Computed values

Within HLE17, trigonal KTlS in P3m1 is found to have an orientationally averaged effective hole mass (harmonic average) of 1.560 m0.
RbHgScF6 in P312 was studied in r²SCAN, where its lowest Γ-point phonon frequency excluding acoustic modes (imaginary reported as negative) equals 41.11 cm-1, its one-third of the trace of the high-frequency dielectric tensor equals 2.141, its directionally averaged long-wavelength refractive index equals 1.463 and its linear birefringence (e-ray index minus o-ray index) equals -0.104.
Within WC, MgAgZn2Se4 in I-42m is found to have a calculated E<sub>gap</sub> of 0.00 eV.
tetragonal CrMoPt<sub>4</sub> in P4/mmm was studied in r²SCAN, where its mean atomic volume equals 14.6 Å^3/atom.
rhombohedral Ti<sub>3</sub>N<sub>2</sub> in R-3c was studied in r²SCAN, where its density equals 5.123 g cm⁻³, its mean NN distance equals 2.066 Å, its a-axis lattice constant equals 5.171 Å, its cell length c equals 14.41 Å and its mean distance between the titanium site and the 4 closest atoms equals 2.093 Å.
trigonal InAl<sub>2</sub>AsBi<sub>2</sub> in P3m1 was studied in MS2 (remark: doubtful: it includes the strain energy of another functional's geometry), where its formation enthalpy equals -0.03 eV/atom.
rhombohedral Y<sub>3</sub>Lu<sub>3</sub>WO<sub>12</sub> in R3 was studied in GGA-PBEsol (remark: doubtful), where its electron effective mass m* equals 4.55 m0.
CdZn3SeTeS2 in #38 was studied in GGA-PBEsol, where its orientationally averaged effective hole mass (harmonic average) equals 0.242 m0, its isotropic shear modulus μ (Hill approximation) equals 24.95 GPa, its Young's modulus (Voigt–Reuss–Hill average) equals 66.05 GPa, its maximum zone-centre vibrational frequency of the computational cell equals 291.4 cm-1, its energy relative to the composition-weighted average of CdZn<sub>3</sub>SeTe<sub>3</sub> and CdZn<sub>3</sub>SeS<sub>3</sub> in their Amm2 forms equals 6.031 meV per atom and its Hill-averaged Poisson ratio equals 0.324.